{"formula": "Sc2RuZn2", "sg": "I4/mmm, tetragonal", "xc": "PBEsol", "formation energy per atom [eV/atom]": -0.4}
{"formula": "HfTaSeTe3", "sg": "Pm, monoclinic", "xc": "rVV10", "volume per atom [Å³ per atom]": 28}